crystal & symmetry & method & result \\
\hline
C6H18N2O10Te2V2 & P21/c & r2SCAN + spin-orbit coupling & spin splitting of the valence band 0.00 meV; valence-band spin-splitting coefficient α 0.00 eV Å; spin splitting ΔCB 0.00 meV; spin-splitting coefficient αCB 0.00 eV Å \\
YMg2Pt2 & Cmc21 & r²SCAN & Y 4d projected DOS at the Fermi level (states/eV per Y atom) 0.72; Pt 5d projected DOS at the Fermi level (states/eV per Pt atom) 0.15 \\